DFT results

r2SCAN+rVV10 gives CoNi2Al3 in P4/mmm a computed E_gap of 0.00 eV. PET-MAD-S 1.6 (machine-learned potential) gives CaMg2Ga4 in I4/mmm a volume per atom of 20.0 Å3/atom. DFT (LDA) predicts that GaBNAs in P-6m2 (at 1.5 GPa) (remark: doubtful: the gap is so narrow that the bands may be crossed or inverted) has a computed E_gap of 0.02 eV. DFT-PBEsol predicts that AgC2N3 in Pnma (ε_biax = +2% in the (001) plane, all other strains zero) has a computed minimum vertical band gap of 3.582 eV. BEEF-vdW predicts that CdNbPd2 in P4/mmm (remark: without LO-TO splitting) has a highest Γ-point phonon frequency of 208 1/cm. HSE03 predicts that In2SiS in R-3m has an electronic DOS in a window of about ±0.2 eV centered on the Fermi energy of 0.353 states/eV per atom and an average vF of 8.988 10⁵ m/s. DFT-HSE06 gives LaSc2NC2 in P-3m1 a volume per atom of 14.5 Å3/atom. DFT-HSE06 gives Na4H2O2BrCl in Pm (-2% strain applied along the [010] axis) a frequency of the lowest Γ-point optical mode (negative values denote imaginary frequencies) of 66.38 1/cm. vdW-DF2 gives C49-TiSi2 (remark: without LO-TO splitting) a highest Γ-point phonon frequency of 426 1/cm. DFT-PBEsol predicts that Al5P2As2Bi in R3m has a volume per atom of 23.3 Å3/atom. DFT-HSE06 gives CuHg2BSe2S2 in Pmn21 a computed minimum vertical band gap of 1.232 eV and a directional harmonic mean hole mass ⟨1/mh*⟩⁻¹ of 0.313 m_e. r2SCAN+D4 predicts that CsSiH2 in C2 has a mean clamped-ion dielectric constant of 3.208 and a directionally averaged long-wavelength refractive index of 1.791.